Computed values

We ran PBEsol on MgZr3 (I4/mmm) (+1.5% biaxial strain in the (001) plane, other dimensions held) and found that its softest optical mode frequency at q = 0 (negative if unstable) is 108.7 1/cm.
We ran PBEsol on CaRuO4 (I41/a) (-0.5% biaxial strain in the (001) plane) and found that its net magnetization is 0.00 μB per atom.